At the LDA level, ordered Al₀.₅Ga₀.₅Sb (P4̄m2) shows a largest normal-mode wavenumber at the simulation cell's Brillouin-zone center of 331.3 cm-1.
At the PBE level, CsRbPtCl6 (F-43m) shows a cell volume per atom of 31.3 Å³/atom.
At the LDA level, a (112̄0) slab of N-phase NaNbO₃ (8.1-Å-thick slab) shows a mean nearest-neighbour distance of 1.931 angstrom, a height difference between the highest and lowest nuclei in the film of 8.835 angstrom and a smallest interatomic separation of 1.730 angstrom.
According to PBE, the (11-20) surface of TiHfCN (R3m) (6.3 Å film) (remark: doubtful: it includes the strain energy of another functional's geometry) has an E_surf of 3.12 J m-2.